Compound & Space group & Method & Result \\
\hline
Ag₂RuF₆ & P4/mnc & r²SCAN & electron density of states mass 18 m_e; effective density of conduction states at 300 K 1.9e+21 per cm³; distance to the next conduction band of its spin 0.00 eV; hole mass 25 m_e; hole density of states mass 15 m_e; effective density of valence states at 300 K 1.4e+21 per cm³ \\
CsScSnBr$_{6}$ & P312 & r²SCAN+rVV10 & volume 40.0 Å³/atom \\